Calculated properties

Q: What does GFN1-xTB (tight binding) give for SiC (P6$_{3}$/mmc)?
A: The relative total energy (Cm phase taken as zero) is 638.9 meV atom⁻¹.

Task: estimate the rSCAN result for Ta$_{2}$O$_{5}$ (tantalum oxide) (I4/mmm) (remark: doubtful: it includes the strain energy of another functional's geometry).
Answer: relative total energy (Cm phase taken as zero) 112.9 meV atom⁻¹

Task: estimate the PBE result for zinc-blende SiGe (F-43m) (remark: doubtful: it includes the strain energy of another functional's geometry).
Answer: relative total energy (Cm phase taken as zero) 4.65 meV atom⁻¹

Task: estimate the r²SCAN+D4 result for MgZnO2 (R-3m) (remark: doubtful: it includes the strain energy of another functional's geometry).
Answer: relative total energy (Cm phase taken as zero) -14.05 meV atom⁻¹

Task: estimate the PBEsol result for zinc-blende Si$_{0.5}$Sn$_{0.5}$.
Answer: relative total energy (Cm phase taken as zero) 17.96 meV atom⁻¹

Task: estimate the r2SCAN result for perovskite CdSnO$_{3}$.
Answer: relative total energy (Cm phase taken as zero) -122.2 meV atom⁻¹

Task: estimate the MACE-MPA-0 (machine-learned potential) result for stishovite (SiO2) (P42/mnm).
Answer: relative total energy (Cm phase taken as zero) 194.6 meV atom⁻¹